First-principles data

Cl bound to the Si vacancy in moly disilicide (I4/mmm, tetragonal) (Cl with 5 Mo and 9 Si neighbors) was studied in r²SCAN+rVV10 on rescaled r²SCAN geometries (remark: not checked against measurements), where its binding energy of interstitial Cl to the vacancy (positive if they attract, without zero-point energy) equals 7.07 eV and its binding energy of interstitial Cl to the vacancy (positive if they attract, with zero-point energy from r2SCAN) equals 7.09 eV.
Within DD-PBE0 on HSE06 geometries, a Tc substitutional on Zr in monoclinic zirconium(IV) oxide (P2<sub>1</sub>/c, monoclinic) (charge +2, spin 1/2, about C1 symmetry, nucleus: Zr with 7 O at 2.04 to 2.27 Å, 3.44 Å from the atom with the most spin) is found to have a net spin on the atom (in its Voronoi cell) of 0.005 electrons.
ZnSe (space group F-43m) doped with 6.9×10²⁰ cm⁻³ As occupying 3.12% of the Se sublattice (periodically repeated neutral dopants, lattice constants fixed at the undoped r2SCAN values, no SOC) was studied in LAK on r²SCAN geometries (remark: the same calculation in HSE06 missed its lab check), where its rise of the absorption edge (undoped host with as many holes in rigid bands) equals 0.270 eV, its optical effective mass (undoped host with as many holes in rigid bands) equals 0.718 m_e and its unscreened plasma energy (undoped host with as many holes in rigid bands) equals 1.15 eV.
A C atom (in C3NiO3; bonded to O and Ni; one of 3 alike) of the adsorbed product of the step Ni(CO)4 → Ni(CO)3* + CO on hydroxyl-covered (0001) face of alpha-Al<sub>2</sub>O<sub>3</sub> bearing 15.3 bridged OH groups per square nanometre (at a coverage of 0.73/nm²) was studied in r²SCAN on r²SCAN+rVV10 geometries (remark: the product may have lower forms), where its Bader charge of C (ground state) equals 0.96 e and its range of the initial-state C 1s shifts over the like atoms (highest less lowest) equals 0.09 eV.
the gas-phase ligand exchange W(CH3)6 + AlCl3 → W(CH3)5Cl + Al(CH3)Cl2 was studied in collision theory for hard spheres 5 Å across (remark: not checked against measurements; no saddle was found, and the real rate may be far lower), where its log10 of an upper bound on the rate constant in cm³ molecule⁻¹ s⁻¹ (100 °C, high-pressure limit) equals -9.6, its log10 of an upper bound on the rate constant in cm³ molecule⁻¹ s⁻¹ (200 °C, high-pressure limit) equals -9.6, its log10 of an upper bound on the rate constant in cm³ molecule⁻¹ s⁻¹ (300 °C, high-pressure limit) equals -9.5 and its log10 of an upper bound on the rate constant in cm³ molecule⁻¹ s⁻¹ (400 °C, high-pressure limit) equals -9.5.
The recoil ejection of Br from the surface of clean Al(110) + 4.4 Br/nm² (outermost Br atom with 1 Br-Al bond to the surface, recoil along the outward surface normal, 0.90 nm² cell, 0 K) was studied in DFT (r2SCAN), where its length of its Br-Al bond to the surface (before the kick) equals 2.31 Å, its Bader charge of the kicked Br (before the kick) equals -0.77 e and its mean Bader charge of the Al bonded to it (before the kick) equals 0.67 e.
Within DD-PBE0 on HSE06 geometries, Zn on Al's site next to a vacancy of Al in wurtzite AlN (P63mc) (charge -1, spin 3/2, about Cs symmetry, nucleus: Zn with 4 N at 1.97 to 2.03 Å, part of the defect, 1.97 Å from the atom with the most spin) (remark: the isotropic part lacks core polarization) is found to have an isotropic ⁶⁷Zn hyperfine coupling a of -6.07 MHz and an axial ⁶⁷Zn hyperfine coupling b (A∥ = a + 2b) of 0.92 MHz.
Within r²SCAN+rVV10, the reaction Si-O + H2S → Si-SH + H-O of one molecule with one Si-O bond in Si<sub>30</sub>C<sub>10</sub>O<sub>55</sub>H<sub>30</sub> supercell representing OSG (SiCOH) with 1 terminal methyl per 3 Si (one typical bond, r = 1.62 Å, θ(Si–O–Si) = 137°, nearest neighbors of attacked Si: 4 O, of leaving O: 2 Si) (remark: this method missed its lab check on reaction energies; the glass is a bond-switching model; the attacked bond doesn't fully break) is found to have a reaction energy (from the free gas and the empty glass, negative if favourable) of 1.49 eV.
A Zn atom (with a share of the trapped electrons; neighbours O at 2.00, 2.09 and 2.17 Å; nearest metal Ga at 2.44 Å; 5.45 Å from the defect) at an O vacancy holding one H (charge -1; as H on metal; the missing O was bonded to 2 Ga and 1 Zn; nearest metals Zn at 1.7 Å, Ga at 1.9 Å, Zn at 2.5 Å, Zn at 3.0 Å and Ga at 3.1 Å) in amorphous gallium zinc oxide with an atomic Ga:Zn ratio of 1:1 was studied in LAK on r²SCAN geometries (remark: such values missed their lab check; a learned potential made the glass; metals trap two of the electrons; includes a lasting rearrangement of the glass), where its quadrupole coupling C_Q of ⁶⁷Zn equals -22.0 MHz and its field-gradient asymmetry η equals 0.29.
The band of the Ge-H stretch of GeH bonded to three Si (one mode per cell) at the reacting site after the step H2O(g) → OH* + H* (at neighbouring atoms of two dimers in one row (bare Ge and bare Ge)) on clean Si(001)-(2×1) surface (supercell cross-section 2.4 nm²) was studied in DFT-PBEsol (remark: not checked against measurements; the product may have lower forms), where its infrared intensity (per cell, field normal to the surface) equals 14 km/mol.
Within hybrid DFT (HSE06), a near-interfacial germanium vacancy in a SiO<sub>2</sub>/Si<sub>0.5</sub>Ge<sub>0.5</sub> heterostructure ((001) orientation, Si<sub>0.5</sub>Ge<sub>0.5</sub> strained to match Si) (d<sub>int</sub> = 2.1 Å in Si<sub>0.5</sub>Ge<sub>0.5</sub> (interface #1), 1NN shell: 2 Ge, 2 Si) (remark: one site in one model; the defect moves or rebonds away from this site; the carrier is trapped on other atoms nearby; its rebonding leaves an atom further out short of a bond) is found to have a net spin moment (charge state -1) of 1 μB, a shortest distance across the vacancy, Si-Si (charge state -1) of 2.40 Å and a largest Hirshfeld spin of one atom, on Ge (charge state -1) of 0.44 μB.
Within HSE06 ΔSCF on r²SCAN+rVV10 geometries, a surface Cu atom (bonded to O, and to N of the adsorbate; 0.4 Å below the adsorbate-free surface's top heavy atom) beside reacted SiH2(NEt2)2 (split into C8H21N2Si (on Cu and O) and H (on Cu)) on bare Cu2O(111) (coverage 0.81 per nm²) (remark: its lab check passed, but had no case like this; another termination may be more stable; the surface is metastable, as it has a lower form; includes a rearrangement of the slab; its calibration, in a metal, may not carry over; other products may be lower; less sure for a transition metal in a compound) is found to have a core-level Cu 2p3/2 binding energy (from the vacuum level of the adsorbate-free surface, calibrated to one measured line) of 938.16 eV.
Within DD-r²SCAN, a Cr substitutional on Ti in rutile titanium(IV) oxide (μ<sub>tot</sub>(q = +1) = 1 μB, μ<sub>tot</sub>(q = 0) = 2 μB) (remark: a lower electronic state was found; depends on the cell's size; the host also self-traps holes; such barriers missed their lab check, and real ones can be far lower) is found to have a classical capture barrier from the configuration-coordinate curves (hole capture at charge 0) of 0.01 eV and a Marcus capture barrier (hole capture at charge 0) of 0.01 eV.
polar orthorhombic (Pca21) HfO2 with Al on 12.5% of the cation sites, Si on 6.25% of the cation sites and compensating vacancies on 3.12% of the O sites (stress-free, one quasi-random Hf26Al4Si2O62 cell, uniform polarization reversal with the polar and spacer layers swapping roles) was studied in HSE06 on r²SCAN+rVV10 geometries (remark: includes an atom's hop to another site), where its calculated band gap (at the transition state) equals 4.82 eV.
An O atom (bonded to 2 In and 2 Zn at 2.03 to 2.20 Å) in amorphous indium zinc oxide with an atomic In:Zn ratio of 1:1 (defect-free quenched configuration #7) was studied in r²SCAN with semicore states (remark: such values missed their lab check; a learned potential made the glass), where its quadrupole coupling C_Q of ¹⁷O equals -2.68 MHz.
An O atom (bonded to 3 In; 3.13 Å from the defect) at interstitial H (charge +1; as a hydroxyl; nearest metals Ga at 2.3 Å, Ga at 2.4 Å, Ga at 2.7 Å, Ga at 2.8 Å and In at 2.9 Å) in amorphous In-Ga oxide (In:Ga = 1:1) was studied in DFT (r2SCAN) (remark: such values missed their lab check; a learned potential made the glass), where its quadrupole coupling C_Q of ¹⁷O equals 6.03 MHz and its field-gradient asymmetry η equals 0.46.
An O atom (bonded to 2 In and 1 Ga; 2.83 Å from the defect) at an O vacancy (charge 0; the missing O was bonded to 1 In and 2 Ga; nearest metals In at 1.5 Å, Ga at 1.6 Å, Ga at 2.4 Å, Zn at 2.7 Å and In at 3.4 Å) in amorphous phase of In-Ga-Zn-O with 3:1:1 cation stoichiometry was studied in LAK on r²SCAN geometries (remark: such values missed their lab check; a learned potential made the glass), where its quadrupole coupling C_Q of ¹⁷O equals 4.01 MHz.
Within BEEF-vdW on rescaled rev-vdW-DF2 geometries, Nb in place of one N atom in the top plane of the TiN(100) surface (Nb relaxes off the site) (remark: the same calculation in rev-vdW-DF2 missed its lab check on pure metals) is found to have a substitution energy (Nb taken from solid Nb, N returned to gaseous NH3 minus 3/2 H2) of 5.03 eV and a segregation energy (from the like site 4.3 Å deep, negative if this site is favored) of -5.31 eV.
A complex of a Fe substitutional on Ga and interstitial H in monoclinic gallium sesquioxide (charge 0, spin 2, on the Ga site with 6 O at a mean 2.00 Å, about C1 symmetry, nucleus: O with 3 Ga at 1.84 to 2.03 Å and 1 Fe at 2.17 Å, 2.17 Å from the atom with the most spin) was studied in hybrid DFT (HSE06), where its isotropic ¹⁷O hyperfine coupling a equals -10.5 MHz, its axial ¹⁷O hyperfine coupling b (A∥ = a + 2b) equals -2.06 MHz, its net spin on the atom (in its Voronoi cell) equals 0.039 electrons, its net s spin on the atom (in its PAW sphere) equals 0.005 electrons and its net p spin on the atom (in its PAW sphere) equals 0.027 electrons.
Within RPBE//rev-vdW-DF2, Si<sub>3</sub>H<sub>8</sub>(ads) → SiH<sub>3</sub>SiH<sub>2</sub>SiH<sub>2</sub>(ads) + H(ads) on Me-amd-precovered (1.9 nm⁻²) Ni/Si-terminated NiSi(111) (1.54 nm² cell, Me-amd: N,N'-dimethylacetamidinate) (remark: the layer rearranges into a higher form than its reference, and a lower one may exist; an adsorbed state may be short-lived; it may split as it lands; the search may have missed a lower arrangement of the layer; the saddle is mainly another motion than the bond's breaking; a reactant or product has no intact minimum; the reactant is unbound in this method, so this means little) is found to have an activation barrier from the adsorbed reactant of 0.33 eV.
Within r²SCAN with semicore states, a Ga atom (bonded to 5 O at 1.86 to 2.04 Å) in amorphous Ga-Zn oxide (Ga:Zn = 1:2) (defect-free, quenched sample 6) (remark: such values missed their lab check; a learned potential made the glass; the sign means little, as η is near 1) is found to have a quadrupole coupling C_Q of ⁷¹Ga of -9.2 MHz.
polar orthorhombic Hf<sub>0.5</sub>Zr<sub>0.5</sub>O<sub>2</sub> (space group Pca2_1) with 6.25% of the cations replaced by Al and 6.25% by P (0 GPa, Hf<sub>14</sub>Zr<sub>14</sub>Al<sub>2</sub>P<sub>2</sub>O<sub>64</sub> quasirandom supercell, single configuration, single domain, 1-axis on the long axis, 3-axis on the polarization vector as defined from cubic fluorite) was studied in DFT-PBEsol (remark: not checked against measurements; functionals disagree widely), where its piezoelectric constant e33 equals -0.58 C/m².
the reaction Ti(CH3)2Cp2* → Ti(CH3)Cp2* + CH3* on Si-terminated C54-TiSi2(111) precovered with 17.6 Ti per nm² (cell cross-section 1.82 nm^2) was studied in RPBE//rev-vdW-DF2 (remark: the program warned about an electronic state; it may split as it lands; a lower path, on which other bonds change too, may exist; only an estimate, as no saddle converged), where its activation barrier from the adsorbed reactant equals 0.35 eV.
An In atom (neighbours O at 2.06, 2.07, 2.14, 2.19 and 2.23 Å; nearest metal Zn at 3.04 Å; 2.48 Å from the defect) at an O vacancy (charge +2; the missing O was bonded to 3 In; nearest metals In at 2.0 Å, In at 2.5 Å, In at 3.4 Å, In at 3.5 Å and In at 3.7 Å) in amorphous indium zinc oxide with an atomic In:Zn ratio of 2:1 was studied in LAK ΔSCF on r²SCAN geometries (remark: not checked against measurements; a learned potential made the glass; without the cell's charged background, about 0.2 eV higher per unit of positive charge), where its core-level In 3d binding-energy shift (relative to its element's mean in the defect-free film) equals 0.11 eV.
a reconstructed alpha-cristobalite SiO<sub>2</sub>(101) slab with NH<sub>2</sub>, 0.6 HF per nm² adsorbed (1.63 nm^2 surface supercell) was studied in r²SCAN+rVV10 (remark: the surface is metastable, as it has a lower form), where its shift of the vacuum level from the unmodified surface (against the potential deep in the slab) equals 0.19 eV.
a single Nb adatom on Cu(110) was studied in r²SCAN+rVV10 (remark: the adatom is metastable, as it's lower once it enters or rearranges the surface; functionals disagree on its spin), where its energy change on exchange with a surface atom equals -0.586 eV.
An In atom (bonded to 5 O; to 6 O without the defect; 2.87 Å from the defect) at interstitial H (charge -1; as a hydroxyl; nearest metals In at 2.6 Å, In at 2.6 Å, In at 2.6 Å, Ga at 2.8 Å and In at 2.9 Å) in amorphous indium gallium oxide with an atomic In:Ga ratio of 2:1 was studied in HSE06 on r²SCAN geometries (remark: such values missed their lab check, which had only other elements; a learned potential made the glass; it may ionize in a larger cell; metals trap two of the electrons, and in HSE06 such forms are almost never as stable as charge +1), where its quadrupole coupling C_Q of ¹¹⁵In equals 253 MHz.
A complex of an O substitutional on F and an O substitutional on F in cubic calcium difluoride (charge +2, Cs but nearly C2v symmetry, atom: the other of the defect's two O, with 1 O and 4 Ca as neighbours) was studied in DFT (r2SCAN), where its on-site force constant (stiffest axis, with all other atoms held) equals 68.6 eV/Å², its on-site force constant (middle axis, with all other atoms held) equals 4.40 eV/Å² and its on-site force constant (softest axis, with all other atoms held) equals 1.48 eV/Å².
Within DFT (r2SCAN), Cl substituting for Si at the coincidence interface of Si-terminated NiSi2(111) with Ta-terminated WC-type TaN(0001) (one solute atom per 0.88 nm², matched at 7:12 surface cells, rotated by 10.9°, TaN strained by -1% and -1%) (remark: this method missed its lab check; an idealized interface, with no sites tried inside the TaN; the host has moments that may be an artifact; the conductor would break within itself first) is found to have a Rice-Wang change in the work of separation per solute atom (negative if embrittling) (solute on the TaN fracture surface) of -4.39 eV and a change in the work of separation per area (solute on the TaN fracture surface) of -0.80 J/m².
Within r²SCAN+rVV10, the reaction Zr* + 4 F* + 2 H2O(g) → Zr vacancy + ZrF2(OH)2(g) + 2 HF(g) at a top Zr atom (originally bonded to 6 F; already out on the surface, 6.4 Å from its lattice site) on ZrO<sub>2</sub>(-111) (monoclinic, fluorinated surface, 18.0 F/nm²) (reconstructed surface, 1.33 nm² cell) (remark: this method missed its lab check on which materials etch; the surface has many rebuilt forms, and lower ones may exist; the surface is metastable, as it has a lower form) is found to have an overall reaction energy per atom removed of 3.62 eV.
Within DFT (LDA), CaO:Be (rock salt, 8 Be_Ca in 16 f.u.) (single-domain crystal at 0 K modeled by one zero-stress SQS, strain held fixed, space group P1, pseudocubic lattice constants a ≤ b ≤ c) (remark: the same calculation in r2SCAN+rVV10 missed its lab check; the rock-salt cell is probably only metastable; the rock-salt cell is partly reconstructed) is found to have a lowest principal static permittivity of 8.49, a middle principal static permittivity of 9.77 and a highest principal static permittivity of 11.9.
The band of the antisymmetric Si-N stretch of NH bonded to two Si (the higher in wavenumber of 2 such; one mode per cell) at the reacting site after the step N-H* + Si(nPr)Cl3 → N-Si(nPr)Cl2* + HCl on β-Si3N4(0001) with 6.0 NH2 and 6.0 NH per nm² (1.5 nm² cell) was studied in rev-vdW-DF2 (remark: such values missed their lab check in r2SCAN+rVV10; the product may have lower forms), where its harmonic wavenumber equals 993 cm-1.